Simulation summary

Task: estimate the PBE hop and exchange barriers with kinetic Monte Carlo result for Pd on Rh(100), at 363 K and 0.001 ML/s.
Answer: proportion of atoms entering the seed by place exchange 0.0 %

Task: estimate the PBEsol result for −2.4%-strained GaN with In in channel plane 2, separated from the TiC overlayer by 13 ML of AlN (remark: planes in order from the GaN).
Answer: areal carrier density 16.4 10¹²/cm², avg. barrier height 2.34 eV, minimum nitride-plane buckling 0.60 Å, depth of the electron gas 3.63 Å and subband energy separation 1.06 eV

Task: estimate the HSE06 defect energies in mass action result for the 4H polytype of SiC containing 10^20.1 Al atoms/cm³ and 10^19 N atoms/cm³ as dopants after growth at 1600 °C with anion share 1.
Answer: common logarithm of the number of holes per cubic centimeter 18.98, log10 of the number of compensating elementary charges per cm³ 18.27 and supersaturation expressed as a chemical potential difference 0.401 eV

Q: What does r2SCAN give for CuHg in Pm-3m?
A: The E_f is 0.19 eV atom⁻¹.

Task: estimate the r2SCAN result for rubidium aluminium tungstate (RbAlW2O8) in P-3m1, #164.
Answer: V/N 16.8 Å³ per atom

Task: estimate the r2SCAN result for ordered Zr0.5Ti0.5N in R-3m, #166.
Answer: total magnetic moment per atom 0.00 μ_B/atom

Q: What does r2SCAN give for Nb3GaN in Cmcm, #63?
A: The E_f is -0.81 eV atom⁻¹.

Task: estimate the DFT code (PBEsol) result for HfO2: polar orthorhombic HfO2 with 1 Al, 1 La and 1 O added, and 2 Hf removed, in charge state −2, structure 04ea1b.
Answer: E − E_start -0.29 eV

Task: estimate the r2SCAN result for CuTcO4 in P-43m.
Answer: computed energy band gap 1.58 eV

Task: estimate the PBEsol result for cubic double perovskite strontium aluminum niobate.
Answer: E_f -3.10 eV atom⁻¹

Q: What does RPBE give for the FeRu4Si5(10-110) surface in R-3m, #166?
A: The RPBE ΔE_ads(*H) is -0.12 eV, the CH3 adsorption energy (RPBE) is 1.01 eV and the DFT-RPBE adsorption energy of atomic hydrogen minus that of CH3 is -1.12 eV.

Q: What does VASP (PBEsol with hybrid band edges) give for Si grown at 1100 °C and doped with B to 10^16.7 cm⁻³?
A: The common logarithm of the number of holes per cubic centimeter is 16.69.

Task: estimate the r2SCAN result for Ir3In2Ga2 in P4/mmm, #123.
Answer: mass density 13.67 g/cm^3, atomisation energy per atom 4.92 eV atom⁻¹ and DOS at EF 0.16 per eV per atom

Task: estimate the PBEsol result for a 20 µm, 4×10¹⁵ cm⁻³ doped 3C-AlGa3N4 drift region.
Answer: energy of formation from the binary constituents 11.9 meV/atom

Task: estimate the PBE, with faces that a learned potential relaxed and DFT didn't result for LaYSiCl in P3m1, #156 (face: (0 0 1)).
Answer: E_f (5 nm NP, from slabs relaxed by MLIP, not DFT) -0.958 eV atom⁻¹

Q: What does r2SCAN give for Li2SrO2 in Pnma, #62?
A: The total magnetic moment per atom is 0.00 μ_B/atom.

Q: What does vdW-DF-cx give for Hf2IBr6 in P-1, #2?
A: The mass density is 5.53 g/cm^3 and the energy above the convex hull of competing phases is 24 meV/atom.

Task: estimate the r2SCAN result for the L12 TiRh3(111) surface.
Answer: WF 4.64 eV

Task: estimate the DFT code (LDA) result for Sn impurity in Cu at 400 °C and −0.5 GPa (remark: positive pressure is hydrostatic tension).
Answer: solute-vacancy binding energy Eb 0.459 eV, Ω_rel of the solute 10.2 Å³, effective attempt frequency 3.41 THz and base-10 logarithm of the solute diffusivity D in cm²/s -15.61

Task: estimate the learned potential, on a structure that it relaxed and DFT didn't result for the LaMgIrSn2(101) surface in P4/nmm, #129.
Answer: H adsorption energy from a machine-learned potential (structure relaxed with the same potential) -0.36 eV, C adsorption energy from a machine-learned potential (structure relaxed with the same potential) 2.32 eV and adsorption energy E_ads of CH3 (structure optimized and energy computed with a machine-learning interatomic potential) 0.67 eV

Task: estimate the r2SCAN result for sodium hydride (NaH) in P6_3/mmc, #194.
Answer: total magnetic moment per atom 0.00 μ_B/atom

Q: What does r²SCAN+rVV10 give for Tl3AgO2F4 in P2_1/m, #11?
A: The E_f is -1.41 eV atom⁻¹.

Q: What does HSE06 give for CsCuAu2S2 in P-31m, #162?
A: The computed energy band gap is 2.54 eV.

Task: estimate the r²SCAN+rVV10 result for Cs2Cd2O3 in C2/m, #12.
Answer: V/N 21.6 Å³ per atom

Q: What does r²SCAN+rVV10 give for the rock salt zirconium(II) oxide(211) surface in Fm-3m, #225 (remark: perhaps lowered by a distortion)?
A: The surface energy σ is 0.66 J/m².

Q: What does r2SCAN give for Ca2Gd3Pt2Sb in I-42m, #121?
A: The E_f is -0.99 eV atom⁻¹.

Q: What does GW (G0W0 from r²SCAN) give for ZnBe2O3 in Cc, #9?
A: The computed energy band gap is 6.57 eV.

Task: estimate the r2SCAN result for ZrFeAs in P-62m.
Answer: total magnetic moment per atom 0.00 μ_B/atom

Q: What does r2SCAN give for Rb2Pt3Tl5 in P6/mmm, #191?
A: The mass density is 7.52 g/cm^3, the atomisation energy per atom is 3.10 eV atom⁻¹ and the DOS at EF is 0.311 per eV per atom.

Task: estimate the r2SCAN result for CuZn4 in P-3m1, #164.
Answer: computed energy band gap 0.00 eV

Task: estimate the r2SCAN result for titanium pyroarsenate (TiAs2O7) in C2, #5.
Answer: total magnetic moment per atom 0.00 μ_B/atom

Task: estimate the r²SCAN+rVV10 result for CdI2-type magnesium diiodide.
Answer: mass density 4.48 g/cm^3 and energy above the convex hull of competing phases -656 meV/atom
Experiment gives it a density of 4.43 g/cm³ (hexagonal).